## Sc2GaSn3 [I41/amd]
derived from Eliashberg theory (on r2SCAN's linear response, with PBEsol's spin-orbit correction) results
thermodynamic critical field H_c at 0 K: 5 mT

## CdI2-type titanium(IV) telluride
derived from Eliashberg theory (on r2SCAN's linear response, with PBEsol's spin-orbit correction) results
thermodynamic critical field H_c at 0 K: 0 mT

## yttrium copper telluride Y2CuTe [Cmcm, no. 63]
derived from Eliashberg theory (on r2SCAN's linear response, with PBEsol's spin-orbit correction) results
thermodynamic critical field H_c at 0 K: 2 mT

## TaSiAs [P4/nmm]
derived from Eliashberg theory (on r2SCAN's linear response, with PBEsol's spin-orbit correction) results
thermodynamic critical field H_c at 0 K: 0 mT

## Li-Ni-Sn compound Li2NiSn2 [I4_1/amd, no. 141]
derived from Eliashberg theory (on r2SCAN's linear response, with PBEsol's spin-orbit correction) results
thermodynamic critical field H_c at 0 K: 0 mT

## hafnium niobium carbide Hf2Nb2C3 [R-3m, no. 166], spin-orbit: if heavy
derived from Eliashberg theory (on r2SCAN's linear response, with PBEsol's spin-orbit correction) results
thermodynamic critical field H_c at 0 K: 0 mT

## La5SbTe4 [I4/m, no. 87], spin-orbit: if heavy
derived from Eliashberg theory (on r2SCAN's linear response, with PBEsol's spin-orbit correction) results
thermodynamic critical field H_c at 0 K: 0 mT

## tantalum selenide Ta5Se2 [I4/mmm, no. 139]
derived from Eliashberg theory (on r2SCAN's linear response, with PBEsol's spin-orbit correction) results
thermodynamic critical field H_c at 0 K: 55 mT

## zirconium tin nitride Zr5Sn3N [P6_3/mcm, no. 193]
derived from Eliashberg theory (on r2SCAN's linear response, with PBEsol's spin-orbit correction) results
thermodynamic critical field H_c at 0 K: 5 mT

## CdI2-type palladium ditelluride
derived from Eliashberg theory (on r2SCAN's linear response, with PBEsol's spin-orbit correction) results
thermodynamic critical field H_c at 0 K: 10 mT

## Nb-W compound NbW4 [R-3m, no. 166], spin-orbit: if heavy
derived from Eliashberg theory (on r2SCAN's linear response, with PBEsol's spin-orbit correction) results
thermodynamic critical field H_c at 0 K: 0 mT